HSE06 on r2SCAN geometries gives a Ga atom (bonded to 4 O; 2.77 Å from the defect) at an O vacancy holding one H (charge +1; as H on metal; the missing O was bonded to 1 In and 2 Ga; nearest metals Ga at 1.9 Å, In at 2.2 Å, Ga at 2.4 Å, Ga at 2.9 Å and Ga at 3.5 Å) in amorphous indium-gallium oxide (1:1 In:Ga) (remark: such values missed their lab check; a learned potential made the glass) a NQCC C_Q for Ga-71 of -6.9 MHz.

HSE06-D3//r2SCAN+rVV10 gives ZrCl4 on zinc-blende ZnS(110) with one H2S per top Zn, two thirds molecular and one third as SH + H (intact molecule, surface coverage 0.82 nm^-2) (remark: not checked against measurements; at best metastable, as a reacted form is lower in r2SCAN+rVV10) an adsorption energy, negative when adsorption is favourable of -1.15 eV.

RPBE ΔSCF on r2SCAN+rVV10 geometries predicts that a surface Co atom (bonded to 7 Si, and to Si of the adsorbate; 0.5 Å below the adsorbate-free surface's top heavy atom) beside intact adsorbed SiH3 on adsorbate-free (111) surface of CoSi2 with Si/Co/Si as its top three atomic layers (θ = 0.91 nm⁻²) (remark: its lab check passed, but had no case like this; its calibration, in a metal, may not carry over) has a Co 2p3/2 binding energy (referenced to the Fermi level, calibrated to one measured line) of 778.76 eV.

r²SCAN gives amorphous indium tungsten oxide (In:W = 5:1 in atomic ratio) with interstitial hydrogen (structure 6, 165 atoms per cell, EF = EC, μ = ½E(H2)) (remark: a learned potential made the glass; not checked against measurements) a defect formation energy at the lowest-energy site, q = +1 of -1.10 eV and a defect formation energy at the lowest-energy site (q = -1, only the hydride counted for q = -1) of 0.47 eV.

r²SCAN predicts that a vacancy–Ge defect pair (VSi–GeSi) in 4H-SiC (#186) (Si(k) and Si(k) sites, total magnetization 2 μ_B (q = -2) and 1 μ_B (q = -3)) (remark: the spin is unsure; the pair isn't bound at some charges) has an offset ΔQ of the potential energy curve minima for charge states -2 and -3 of 0.66 amu^½ Å and a largest atom displacement on changing charge state, -2/-3 of 0.06 Å.

PBEsol on HSE06 geometries predicts that F on O's site next to P on Si's site in Si2N2O (Cmc21) (charge +1, spin 1/2, about C1 symmetry, nucleus: N with 1 P at 1.64 Å and 2 Si at 1.76 to 1.77 Å, 1.64 Å from the atom with the most spin) has a ¹⁴N isotropic hyperfine coupling constant of 14.8 MHz, a ¹⁴N anisotropic hyperfine constant b (A∥ = a + 2b) of 5.40 MHz, a ¹⁴N NQCC of -2.52 MHz and a site spin magnetisation (Voronoi-cell integration) of 0.100 electrons.

r2SCAN+rVV10 predicts that the band of the symmetric C-H stretch of CH3 bonded to Si (one mode per cell) at the reacting site after the step SiH3CH3(g) → SiH2CH3* + H* (at the two atoms of one dimer (bare Ge and bare Ge)) on clean Ge(001)-2×1 (2.6 nm² cell) (remark: the product may have lower forms) has a harmonic normal-mode frequency of 3007 1/cm, a Morse-estimated fundamental ν01 of 2878 1/cm and a harmonic wavenumber ν̃ of the deuterated analogue (D instead of H) of 2159 1/cm.

PBEsol ΔSCF on r2SCAN+rVV10 geometries gives a Ti atom (in C6H18N3Ti; bonded to 3 N and H, and to 2 Si of the surface) of reacted TiCp(NMe2)3 (split into C6H18N3Ti (on Si and Ti) and C5H5 (on Ti)) on clean (001)-oriented C54 TiSi2 surface (θ = 0.64 nm⁻²) (remark: its lab check passed, but had no case like this; the thin slab distorts; the surface is metastable, as it has a lower form; other products may be lower; less sure for a transition metal in a compound) a Ti 2p3/2 binding energy shift relative to the substrate peak of 1.06 eV.

HSE predicts that an O atom (bonded to 1 N at 1.26 Å and 1 Ga at 1.99 Å with an angle of 106°; bonded to the added N; 2.3 Å into the amorphous InGaZnO4 from the interface) at an O vacancy with added N (charge +5; 2.1 Å into the amorphous InGaZnO4 from the interface) in a stack of a-SiO2 on a-InGaZnO4 (remark: one small model of the interface; includes a wider rearrangement of the stack; an unsure alignment; atoms move off their sites; the passivant doesn't stay bonded at the defect) has an oxygen partial atomic charge (IAO scheme, ground state) of -0.33 e.

ωB97X-D3(BJ) predicts that the bimolecular gas-phase insertion step SiCl2 + WBr5 → W(SiBrCl2)Br4 (remark: the bond is only partly broken in the product) has a Hirshfeld charge of the tungsten atom in the product of 0.26 e and a Hirshfeld charge of the silicon atom in the product of 0.22 e.

ωB97M-V//ωB97X-D3(BJ) predicts that the reactant complex of the gas-phase ligand exchange Ni(acac)2 + SiH(CH3)3 → NiH(acac) + Si(CH3)3(OC(CH3)(CHC(CH3)(O))) (triplet; acac: acetylacetonate) (remark: not checked against measurements; a ground state's spin is unsure) has a H − H(separated reactants) at 298 K of -29.5 kJ mol⁻¹.

GGA-PBEsol gives a single Co adatom on the Co/Al(111) surface alloy with 25% Co in the top layer (remark: a lower site may have been missed; the adatom is metastable, as it's lower once it enters or rearranges the surface; the adatom is partly embedded, or the surface buckles under it; probably depends on the cell's size; the clean slab's structure differs between functionals; the added element's arrangement is assumed) a nearest-neighbor Al distance at the lowest-energy site of 2.27 Å, an elevation above the unadsorbed surface's outermost atom at the energetically lowest site of -0.93 Å, a net atomic charge from Bader analysis at the most stable site of -2.43 e and a magnitude of the adatom's Hirshfeld magnetic moment (spin only) at the lowest-energy site of 0.00 μ_B.